Q: What does r2SCAN+rVV10 give for the reaction H* + H* → H2(g) (recombinative desorption) at the two atoms of one dimer (Ge-H and Ge-H) on H-terminated Si₀.₅Ge₀.₅(001)-(2×1), pseudomorphically strained to Si (−2.0%) (periodic surface cell, 2.36 nm²) (remark: one random arrangement of the alloy; other bonds change too; the surface rearranged as it relaxed)?
A: The transition-state interatomic distance of the H–H bond made in the reaction is 1.06 Å, the TS bond length of the shorter of the two Ge–H bonds that are cleaved is 1.72 Å, the TS bond length of the longer of the two Ge–H bonds that are cleaved is 2.01 Å and the lower bound on the TS imaginary frequency is 1188 cm⁻¹.